{"compound": "Ba2ScAgO4", "space_group": "P4/mmm", "method": "HSE06", "lowest zone-center optical phonon frequency (negative if imaginary) [cm^-1]": 74.54}
{"compound": "Na₆OTe₂", "space_group": "P3̄m1, no. 164", "method": "PBEsol+D4", "lowest zone-center optical phonon frequency (negative if imaginary) [cm^-1]": 44.53, "mean high-frequency relative permittivity": 5.037, "isotropically averaged refractive index n(λ → ∞)": 2.244, "birefringence Δn (n_e − n_o)": 0.042}
{"compound": "Pd₄AuSn", "space_group": "C2/m, no. 12", "system": "under uniaxial strain of +1.5% in the [001] direction, other dimensions fixed", "method": "GGA-PBEsol", "lowest zone-center optical phonon frequency (negative if imaginary) [cm^-1]": 96.52}
{"compound": "gamma'-MoC", "system": "at p = 4 GPa", "method": "r²SCAN", "lowest zone-center optical phonon frequency (negative if imaginary) [cm^-1]": 149.8}